Calculated properties

Cu on Si's site in 3C-SiC (F-43m) (with the pure elements as reservoirs) was studied in r2SCAN with HSE06 band edges (remark: not checked against measurements), where its formation energy with Fermi level in mid gap equals 5.21 eV and its most stable charge with Fermi level in mid gap equals 0.00 e.
anatase TiO2 co-doped with 1 Sr substituting for Ti and 2 interstitial H per 8 formula units (most stable configuration found, fully relaxed cell, P2 symmetry, ideal anatase axes with a ≤ b) was studied in r2SCAN+rVV10 (remark: not checked against measurements), where its lattice constant a equals 3.755 Å, its lattice constant b equals 3.755 Å, its lattice constant c equals 10.644 Å, its volume per formula unit equals 37.51 Å³ and its largest deviation of a cell angle from 90° equals 1.0 degrees.
An O atom (bonded to 1 Ga and 3 Zn; 3.88 Å from the defect) at interstitial H (charge +1; as a hydroxyl; nearest metals Ga at 2.4 Å, In at 2.6 Å, Zn at 2.7 Å, Zn at 2.7 Å and Ga at 2.9 Å) in melt-quenched amorphous InGaZnO4 (quench rate 3 K/ps) was studied in LAK on r2SCAN geometries (remark: such values missed their lab check; a learned potential made the glass), where its quadrupole coupling C_Q of ¹⁷O equals -1.74 MHz.
CHOH(a) → COH(a) + H(a) on the Cu(111) facet was studied in rev-vdW-DF2 (remark: not checked against measurements), where its reaction energy (each species adsorbed separately) equals 0.13 eV.
Interstitial Mo in diamond cubic Si (Fd-3m) (net spin 1 μB at charge +1 and 0 μB at charge 0) was studied in DD-r2SCAN (remark: such values missed their lab check), where its vertical emission energy if radiative (electron capture at charge +1) equals 0.79 eV, its vertical photoionization energy (electron release from charge 0) equals 0.95 eV, its vertical emission energy if radiative (hole capture at charge 0) equals 0.20 eV and its vertical photoionization energy (hole release from charge +1) equals 0.36 eV.
XeF2 on fluorinated rutile TiO2(110) (5.2 terminal F and 5.2 bridging F per nm²) (molecularly adsorbed at 0.87 per nm²) was studied in r2SCAN+rVV10 (remark: the surface is metastable, as it has a lower form), where its net Bader charge on the adsorbate equals 0.01 e and its vacuum level shift on adsorption equals -0.01 eV.
Within r2SCAN-D4/SMD//B3LYP-D4, the breaking of the Si-O bond in a cluster model of SiO2, Si(OSiH3)3-OH, on reaction with H3PO4 in the aqueous phase (microsolvated by 3 extra waters, 1 mol/L etchant, associative route) (remark: this method missed its lab check) is found to have a Gibbs energy of the product complex relative to the separated reactants (25 °C) of 5.9 kJ/mol.
Within transition-state theory on rev-vdW-DF2//r2SCAN+rVV10, the reaction [C11H19O2]* + HfCl4 → Cl* + [C11H19O2]HfCl3* at a full inhibitor layer of 2,2,6,6-tetramethyl-3,5-heptanedione (enol) (bound by Hthd → C11H19O2* + ½ H2; 1.3 per nm²) on clean W(110) surface (cell footprint 1.48 nm², gas pressure set to 10 Pa) (remark: not checked against measurements; from a constrained structure, not a true saddle; the product can fall back, so it assumes a further step that takes 1 s; the top may be a constrained point on the way into the layer; with estimated vibrations) is found to have a log10 of the net rate per site in s⁻¹, ignoring competing reactions (150 °C) of -19.6, a log10 of the net rate per site in s⁻¹, ignoring competing reactions (250 °C) of -18.5 and a log10 of the net rate per site in s⁻¹, ignoring competing reactions (350 °C) of -17.8.
Within rev-vdW-DF2, CH3CHCH3 adsorbed on the TiSi2 (131) facet terminated by silicon and titanium (C54 structure, a axis shortest, c axis longest) (remark: this method missed its lab check) is found to have a formation energy (against CH4(g) and H2(g)) of 1.16 eV.
Within r2SCAN+rVV10, calcium-substituted zincblende Al0.75Sc0.25N with a cation-site dopant fraction of 18.8% balanced by vacancies at 6.25% of the nitrogen positions (fully relaxed, single Al27Sc12Ca9N45 SQS) is found to have a volume per cation site of 24.81 Å³.
gaseous CoH2 (name: cobalt dihydride) was studied in ωB97M-V without VV10//ωB97X-D3(BJ) (remark: not checked against measurements), where its mean static electronic polarizability equals 4.86 Å³.
LaNi2Al3 (Cmcm) (r2SCAN structure, axes c < b < a) was studied in DFT-PBEsol, where its mean Fermi velocity equals 4.03 ×10⁵ m/s.